Computed values

Ca₄MnSi₃ (I4/mcm), (103) surface by r²SCAN => surface energy 0.93 J/m²
Ba₄Nb₆O₁₉ (I23) by HSE06 => theoretical least direct gap 2.82 eV, theoretical band gap with spin-orbit coupling 2.80 eV, density 5.29 g/cm³, energy above competing phases 49 meV/atom
Mg₃V₂O₈ (P4₃32) by r2SCAN+U => mean surface energy of the equilibrium shape 1.02 J/m², flatness of the equilibrium shape 1, elongation of the equilibrium shape 1, formation energy of a 5 nm particle -2.671 eV per atom
MgRh₂IrGaGe (Pnma) by r²SCAN => formation energy -0.58 eV per atom
Ta₂WB₂C₂ (P6₃/mmc) by r²SCAN => density 13.12 g/cm³, cohesive energy 7.61 eV/atom, states at Fermi level 0.57 per eV per atom
Lu₂Co₃Ga (P6₃/mmc), (0001) surface by r²SCAN => work function 3.12 eV
VNi₂Bi (P4/nmm) by r²SCAN => net magnetic moment 0.00 μB per atom
Pr₂NiSb₂ (I-42d) by r2SCAN+rVV10 => volume 27.0 Å³ per atom
Cs₂Sc₂Ti₃O₁₀ (C2/c) by r2SCAN+U+rVV10 => formation energy -3.23 eV per atom
Sr₃Fe₂O₆ (Cc) by r2SCAN+U => bulk modulus 96 GPa
Ba4Ga3TcO12 (Im-3m), ion: H, by: interstitial, directions: 3 by r2SCAN (on a learned potential's structures, which DFT didn't relax again where its forces were small, with any size correction from that potential's own relaxations) => migration barrier for interstitial H in all three directions 0.22 eV
Pb2HfO6 (Pbcn) by r2SCAN+rVV10 => formation energy -1.95 eV per atom
Cs₈USn₇I₈O₄₈ (C2) by r²SCAN => theoretical band gap 2.04 eV
YHfIr2 (Fm-3m), (331) surface by r²SCAN => surface energy 1.46 J/m²
ZnSO₄ (P2₁2₁2₁) by HSE06 => formation energy -1.51 eV per atom [experiment: ZnSO4 (zinkosite, Pnma): formation enthalpy -982.82 kJ/mol, or -1.6977 eV/atom (298.15 K)]
Tc9Al8Ge10 (I4mm) by r²SCAN => formation energy -0.41 eV per atom
Bi₂SeS₃ (Cmc2₁) by vdW-DF-cx => exfoliation energy 31.1 meV/Å²
Ti₃WC₃N (Pm-3m) by r²SCAN => net magnetic moment 0.00 μB per atom
Hg₅TeS₄ (I-4) by r2SCAN+rVV10 => shear modulus 13 GPa, Young's modulus 36 GPa
Mg16TcSb7N24 (Pm), no spin by r2SCANh => density 4.35 g/cm³
NaAg₃Ru₂(SO₄)₆ (P-1) by r2SCAN+U => net magnetic moment 0.00 μB per atom
Cd₁₅Zn₁₆InPTe₃₁ (Cm) by HSEsol => formation energy -0.54 eV per atom
Ba₄Al₆O₁₂(O₂) (R3m) by HSE06 => theoretical least direct gap 4.62 eV
PdPtAg (P-3m1), (0001) surface, sites: 1 by RPA, on RPBE's structures => adsorption energy of O in the RPA 2.30 eV